DFT results

At the r²SCAN level, a neutral H interstitial in Ti4Pt3 (R-3) (28-atom cell) (remark: doubtful: a reported test of magnetic order or of stability may not show what is said of it) shows a maximum displacement of a host atom from its unrelaxed position of 0.656 Å.
According to r2SCAN+D3(BJ), Na substituting for Hf in CdI2-type hafnium ditelluride (1 in 9) has an a of 3.998 Å, a cell length c of 6.629 Å, a ⟨dNN⟩ (dopant site, 6-fold coordination) of 3.034 Å and an atomic volume change ΔΩ/Ω0 of -0.755 %.
According to PET-MAD-S 1.6 (machine-learned potential), the (100) facet of Cs2Te3 (Immm, No. 71) (8.8 Å film) has a surface energy σ of 0.13 J/m².
According to GGA-PBEsol, Sr substituting for K in CuAgK2Te2 (P-6m2, No. 187) (1 in 8) (remark: doubtful) has a substitutional energy of -0.09 eV.
At the HSE level, the (010) facet of HgCu2SiSeTe3 (Cm, No. 8) (8.5 Å film) (remark: doubtful: the cells may differ in a second way, such as a distortion that only some of them made, so their differences needn't come from the stated change) shows a calculated E_gap of 1.61 eV.
At the r²SCAN level, Cd2ZrO4 (P4322) (remark: doubtful) shows a hole effective mass mh* harmonically averaged over directions of 1.666 m₀.
According to HSE, the (010) facet of AuPdCs2O4 (Amm2, No. 38) (13.0 Å film) (remark: doubtful: it includes the strain energy of another functional's geometry) has a surface energy σ of 0.15 J/m².
At the HSE level, Re substituting for In in wurtzite InN (P63mc) (1 in 24) (remark: doubtful) shows a net magnetic moment of the simulation cell (spin only) of 2 μ_B.
At the PET-MAD-S 1.6 (machine-learned potential) level, GaTa4Te3SeS4 (R3m, No. 160) (remark: doubtful: the cell and its end members may not have kept one structure) shows an energy relative to the composition-weighted average of Ta4GaTe4S4 and Ta4GaSe4S4 in their F-43m forms of 5.425 meV atom⁻¹.
At the r²SCAN level, Al3Ni2CoZrHf2 (Amm2, No. 38) shows a compression modulus of 155 GPa.
At the EAM (force field) level, the (110) surface of MoCo2Al (P4/mmm) (3.8 Å film) shows a surface energy σ of 1.75 J/m².
At the r2SCAN+SOC level, V substituting for Pb in PbSe2 (I4/mcm) (25% V) (remark: doubtful: the moment doesn't fit the electron count, so bands are partly filled on this k-mesh) shows a net magnetic moment of the simulation cell (spin only) of 2.711 μ_B, a largest on-site spin moment of 2.383 μ_B and a largest orbital moment magnitude on any atom of 0.103 μ_B.
According to GGA-PBEsol, cubic inverse perovskite Ca3SiO has a compression modulus of 65 GPa.
At the GGA-PBEsol level, a neutral P-on-As antisite in HfZrAsP (P-3m1) (32-atom cell) shows a near-Fermi-level density of states (DOS, window half-width ≈ 0.4 eV) of 0.262 states/eV per atom.
At the HSE level, neutral Al on the P site in AlGa4N4P (Imm2, No. 44) (50-atom cell) shows a near-Fermi-level density of states (DOS, window half-width ≈ 0.4 eV) of 0.059 states/eV per atom.
According to r2SCAN+SOC, the (111) surface of IrRh3 (Pm-3m) (4.4 Å film) has a calculated E_gap of 0.00 eV.